cubic BN (space group F-43m, no. 216), complex formed by B-site Be and a missing N atom, charge +1, spin 1/2, about C3v symmetry, nucleus: Be with 3 N at 1.60 Å, part of the defect, 2.85 Å from the atom with the most spin / HSE06 / principal ⁹Be hyperfine coupling smallest in magnitude: -0.48 MHz / principal hyperfine value of Be-9, middle in magnitude: -0.48 MHz / largest in absolute value of the three ⁹Be principal hyperfine couplings: -5.32 MHz